Calculated properties

With r²SCAN molecular dynamics, we obtain for the Ge primary knock-on atom (PKA) in SiGe (space group F4̄3m, No. 216) (primary knock-on atom with 4 bonds to Si, given 18.8 eV of kinetic energy along [0.17 -1 0.01], 48° from head-on with a bonded neighbor, aimed 1.6 Å wide of the Si atom 4.3 Å ahead, one 144-atom simulation at 0 K) a PKA displacement at t = 58.5 fs of 3.20 Å, a PKA displacement at t = 89.19 fs of 3.87 Å, a PKA displacement at t = 132.49 fs of 3.86 Å, a PKA displacement at t = 196.61 fs of 3.99 Å, a PKA displacement at t = 299.43 fs of 5.17 Å and a PKA displacement at t = 445.98 fs of 5.43 Å.

With transition-state theory on rev-vdW-DF2//r²SCAN+rVV10, we obtain for the reaction O-H* + Ru(C6H6)(chd) → O-Ru(C6H6)(chd·H)* (Ru(C6H6)(chd) = (benzene)(1,3-cyclohexadiene)ruthenium) on Cu₂O(100) slab with 5.6 bridge-bonded OH per nm² (native Cu oxide model) (1.43 nm² surface unit cell, gas-phase pressure of 10 Pa) (remark: this method missed its lab check on sticking probabilities; a lower path may exist; with estimated vibrations) a log10 of the rate constant from the adsorbed state in s⁻¹ at 250 °C of -1.0.

With LAK on r²SCAN geometries, we obtain for an O atom (of a hydroxyl; neighbours Zn at 2.06 Å (which has 4 O), Zn at 2.07 Å (4 O), In at 2.24 Å (6 O); H at 0.969 Å; 0.97 Å from the defect) at interstitial H (charge -1; as a hydroxyl; nearest metals Zn at 2.6 Å, Zn at 2.7 Å, In at 2.7 Å, In at 2.9 Å and Zn at 3.4 Å) in amorphous InGaZnO4 (remark: such values missed their lab check; a learned potential made the glass; it may ionize in a larger cell; metals trap two of the electrons, and in HSE06 such forms are almost never as stable as charge +1) a ¹⁷O C_Q of -6.32 MHz and an EFG asymmetry parameter η of 0.25.

Calculations on Ru(Me-amd)(CO) adsorbed on Ru(0001) precovered with 9.8 O per nm² (1.02 nm² cell, Me-amd: N,N'-dimethylacetamidinate) with RPBE//rev-vdW-DF2 (remark: the same calculation in rev-vdW-DF2 missed its lab check on clean surfaces; it binds differently on the clean surface) yield a change in adsorption energy relative to the clean surface (positive = weaker binding) of 1.07 eV.

Calculations on tantalum-doped 2H-MoTe₂ (P63/mmc) at a doping concentration of 1.6×10²¹ cm⁻³ (12.5% of Mo sites) (layered crystal in bulk form, neutral dopant superlattice, r2SCAN+rVV10 cell parameters of the undoped host, SOC excluded) with LAK on r²SCAN+rVV10 geometries (remark: the same calculation in HSE06 missed its lab check) yield an optical effective mass along c of the undoped host in the rigid-band approximation at the same hole concentration of 2.60 m_e and a rigid-band in-plane (⊥ c) optical effective mass of the undoped host at the same hole density of 1.12 m_e.

Calculations on the vacancy V_W in free-standing ML 2H-WSe₂ (2% tensile biaxial strain) with r²SCAN+rVV10 (remark: not checked against measurements) yield a formation enthalpy of the neutral defect with respect to bcc W of 5.18 eV, an E_form of the neutral defect, W-rich of 5.18 eV and an E_form of the neutral defect, Se-rich of 3.59 eV.

With r²SCAN, we obtain for H_i in a-In-Ga-Zn-O (In:Ga:Zn = 10:1:1) (remark: a learned potential made the glass; probably too shallow; leaves out levels buried in the valence band) a site-to-site spread (SD) of the occupied H Kohn-Sham eigenvalue, charge state -1 of 0.15 eV.

Calculations on an isolated pair of neutral Ba and W atoms (lowest electronic state found, relative to the separate atoms) with scalar-relativistic Hartree-Fock (remark: not checked against measurements) yield an interatomic potential at 0.9 Å of 514.4 eV, an interatomic potential at 1 Å of 330.1 eV and an interatomic potential at 1.1 Å of 215.2 eV.

Calculations on a threefold-coordinated Ge atom with one dangling bond and three Ge neighbours, near the interface between Al₂O₃ and Ge(001) (0.7 Å into the Ge from interface 1, the upper (001) face of Ge against Al2O3, total charge +1, reaction: Ge-H → bare Ge + H in a nearby bond) with HISS (remark: one path at one site in one model; the bonds that change differ from those named; an end point may not be fully relaxed; the path dips below its start; not checked against measurements) yield an E_FS − E_IS of 0.40 eV.

With PBEsol (partly with r²SCAN force constants) + T-matrix and Boltzmann transport, we obtain for Mo on the Hf site in monoclinic HfO₂ (space group P2₁/c, No. 14) (+2 charge state, excluding phonon scattering by free carriers, isotropic average) (remark: the same calculation in r2SCAN missed its lab check on dopants that give free carriers; the defect's scattering is probably a little low; the host's anharmonic force constants fit less well than usual) a lattice heat conductivity for 1 × 10¹⁷ defects per cubic centimetre at room temperature of 13.1 W/(m·K), a 300 K lattice thermal conductivity at a defect density of 1E18 cm-3 of 13.1 W/(m·K), a κ_L at room temperature with 1 × 10¹⁹ defects/cm³ of 13.0 W/(m·K), a k_ph (300 K, defect conc. 1e20 cm⁻³) of 11.8 W/(m·K) and a 300 K lattice thermal conductivity at a defect density of 1E21 cm-3 of 7.54 W/(m·K).

With HSE06 on r²SCAN geometries, we obtain for AlN (space group P63mc) (wurtzite structure, in shear on (11-20) along [0001], other stresses relaxed) (remark: the same calculation in r2SCAN missed its lab check; in r2SCAN an instability sets in before the peak) a τ_ideal (est. at r2SCAN γ_peak) of 28.0 GPa.

Calculations on a 0°-aligned MoS₂/MoS₂ bilayer (bottom layer AbA, top layer BcB) (under -4% biaxial strain, stacking listed bottom to top, anions in uppercase) with LDA (remark: not checked against measurements) yield an interlayer distance between facing atomic planes of 2.975 Å, an electrostatic potential offset between vacuum plateaus (top minus bottom) of -62.8 mV, an interlayer C-mode frequency (rigid-layer approximation) of 24.1 1/cm, a wavenumber of the rigid-layer breathing mode of 35.1 1/cm, an energy difference between the two topmost valence bands at K of 68 meV and a mean on-site electrostatic potential of the top layer with respect to that of the bottom layer of -58.9 mV.

Calculations on randomly distributed H interstitials in NiSi (space group Pnma, No. 62) (concentration of 6.2 per 100 host sites) with GGA-PBEsol yield a typical H–H nearest-neighbor distance of 3.78 Å, a typical interatomic distance from hydrogen to the closest nickel atom of 1.67 Å, a typical interatomic distance from hydrogen to the closest silicon atom of 1.94 Å, a typical Ni–Ni nearest-neighbor distance of 2.65 Å, a typical interatomic distance from nickel to the closest silicon atom of 2.27 Å and a typical Si–Si nearest-neighbor distance of 2.65 Å.

Calculations on a Ga atom (bonded to 4 O and 1 H; to 5 O without the defect; 1.85 Å from the defect) at an O vacancy holding one H (charge -1; as H on metal; the missing O was bonded to 1 In, 1 Ga and 2 Zn; nearest metals Zn at 1.6 Å, In at 1.6 Å, Zn at 2.1 Å, Zn at 2.4 Å and Ga at 2.9 Å) in amorphous In-Ga-Zn-O (In:Ga:Zn = 1:1:4) with r²SCAN (remark: such values missed their lab check; a learned potential made the glass; it may ionize in a larger cell; metals trap two of the electrons, and in HSE06 such forms are almost never as stable as charge +1) yield a ⁷¹Ga quadrupole coupling C_Q (eQV_zz/h) of -18.2 MHz and an EFG asymmetry parameter η of 0.33.

Calculations on P-site Ga at a perfect (undissociated) screw dislocation in InP (space group F4̄3m, No. 216) (Burgers vector 1/2⟨110⟩, line along ⟨110⟩, core structure: glide set, reconstructed with a double period, one defect per 16.7 Å of line) with r²SCAN (remark: not checked against measurements) yield a core-site defect level (0/-1) above bulk E_v of 0.86 eV, an ε(+1/0) − E_VBM in the bulk of 0.26 eV, an ε(0/-1) − E_VBM in the bulk of 0.54 eV and an ε(-1/-2) − E_VBM in the bulk of 0.87 eV.

With scalar-relativistic Hartree-Fock, we obtain for the Cd–Hg pair (neutral atoms, isolated) (lowest electronic state found, relative to the separated-atom limit) (remark: not checked against measurements) an interatomic potential at 0.4 Å of 8453.8 eV, an interatomic potential at 0.45 Å of 5900.9 eV, an interatomic potential at 0.5 Å of 4257.0 eV, an interatomic potential at 0.6 Å of 2379.3 eV, an interatomic potential at 0.7 Å of 1377.7 eV and an interatomic potential at 0.8 Å of 819.5 eV.